Calculations on Sb_Si (next to 5 Si, 4 V and 1 W) in tetragonal VW₂MoSi₈ [P4/mmm] (1 out of 32) with PET-MAD-S 1.6 (machine-learned potential) yield a substitution energy of 2.25 eV.

Calculations on Os_Ru in cubic Ru₃Sn₇ [Im3̄m] (1 out of 12) with DFT-LDA (remark: doubtful: it includes the strain energy of another functional's geometry) yield a substitution energy of 0.69 eV.

Calculations on Ge_Sb in rhombohedral SbSeCl [R3̄m] (1 out of 8) with DFT-LDA (remark: doubtful: it includes the strain energy of another functional's geometry) yield a substitution energy of 0.54 eV.

With r2SCAN meta-GGA, we obtain for Sb_Si (site 2 of 2) in tetragonal LuSi₂NbO₈ [I4̄] (1 out of 8) a substitution energy of 6.69 eV.

Calculations on La substituting for Mg in Mg2CdZn2O5 [I-4m2] (1 in 10) with r2SCAN+D3(BJ) (remark: doubtful: it includes the strain energy of another functional's geometry) yield a substitution energy of -0.66 eV.

With MACE-MPA-0 (machine-learned potential), we obtain for Ga substituting for Al (next to 8 Al and 4 Mo) in TaTiMo2Al12 [Fmmm] (1 in 24) a substitution energy of 0.31 eV.

Calculations on F substituting for O (site 4 of 4) in SrCaSn2O6 [Pmn21] (1 in 24) with SevenNet-l3i5 (machine-learned potential) yield a substitution energy of -0.96 eV.

With PET-OMAD-S (machine-learned potential), we obtain for Pb_Zr in tetragonal ZrS [P4/nmm] (1 out of 16) a substitution energy of 3.53 eV.

With r2SCAN meta-GGA, we obtain for As_Ge (site 2 of 3) in orthorhombic Nb₂W₂Ge₃Si₅ [Pmm2] (1 out of 6) a substitution energy of -0.20 eV.

With mBEEF, we obtain for Na_In in cubic Nb₃In [Pm3̄n] (1 out of 8) (remark: doubtful: it includes the strain energy of another functional's geometry) a substitution energy of 3.67 eV.

Calculations on Ir_Co in tetragonal MnCoGa₂ [P4/mmm] (1 out of 8) with rVV10 (remark: doubtful: it includes the strain energy of another functional's geometry) yield a substitution energy of 0.03 eV.

Calculations on Nb_Ta in monoclinic Zr₂TaWC₄ [P2/m] (1 out of 4) with DFT (PBEsol) yield a substitution energy of 0.16 eV.